Simulation summary

* Pd3Cu2Ag (space group P-3m1): RPA@r²SCAN ΔE_mix vs. Pm-3m PdCu and Pm-3m PdAg 21.91 meV/atom